rev-vdW-DF2 gives H₂O* → OH* + H* on Ru(101̄5) with 1.2 chd per nm² (1.69 nm² cell, chd: 1,3-cyclohexadiene) (remark: this method missed its lab check on clean surfaces' barriers; the clean surface's cell may differ in width) a ΔΔE_TS (covered − clean, each vs. gas phase) of 0.26 eV.

rev-vdW-DF2 predicts that the reaction Ir(C2H4)2(Cp)* → Ir(C2H4)2* + (Cp)* on Ir(111) precovered with 3.7 NH per nm² (surface cell area 1.61 nm²) (remark: this method missed its lab check on clean surfaces' barriers; the layer has a lower arrangement that the search missed; the search may have missed a lower arrangement of the layer; a lower path, on which other bonds change too, may exist; the clean surface's value is doubtful; the saddle is mainly another motion than the bond's breaking; it binds differently on the clean surface) has a ΔΔE_TS (covered − clean, each vs. gas phase) of 1.25 eV.

rev-vdW-DF2 predicts that the reaction Mo((CH3)3CN)2Cl2* → Mo((CH3)3CN)Cl2* + (CH3)3CN* on Mo(110) precovered with 9.1 CO per nm² (surface cell area 1.75 nm²) (remark: this method missed its lab check on clean surfaces' barriers; the barrier may be far too high, as the path may not begin at the reactant's lowest pose; the surface itself rearranges; the layer rearranges into a higher form than its reference, and a lower one may exist; the clean surface was searched harder than the layer; only an estimate, as no saddle converged) has a ΔΔE_TS (covered − clean, each vs. gas phase) of 4.13 eV.

r2SCAN+rVV10//rev-vdW-DF2 predicts that the elementary step H₂O* → OH* + H* on the Rh(111) surface precovered by 2.5 Me-amd nm⁻² (1.57 nm² cell, Me-amd: N,N'-dimethylacetamidinate) (remark: the same calculation in rev-vdW-DF2 missed its lab check on clean surfaces' barriers; the slab's lower magnetic state isn't used; it binds differently on the clean surface; the clean surface's cell may differ in width) has a ΔΔE_TS (covered − clean, each vs. gas phase) of -0.16 eV.